A (010) thin film of Al<sub>2</sub>Si<sub>2</sub>O<sub>7</sub> (approximately 12 Å thick, indexed in the ordered unit cell, with In on the outermost Al sites) was studied in HSE, where its IP equals 7.12 eV.
Within HSE06+D3, a 2D sheet of 1T-CaI<sub>2</sub> (1L) is found to have an IP of 7.43 eV.
Ag<sub>2</sub>BiSbF<sub>8</sub> in I4/mmm, #139 was studied in HSE, where its mean atomic volume equals 15.2 Å3/atom.
A Te-on-I substitution (Te<sub>I</sub>) (site 4 of 4) in CsFeI<sub>4</sub> in P2<sub>1</sub>/c, #14 (1-in-16 replacement) was studied in DD-RSH-CAM (remark: not the ground state), where its theoretical largest E<sub>g</sub> near the Fermi energy equals 2.262 eV, its theoretical electronic gap between occupied and empty levels equals 2.262 eV, its net spin magnetic moment per cell equals 19 μ_B and its largest local magnetic moment (spin contribution) equals 4.285 μ_B.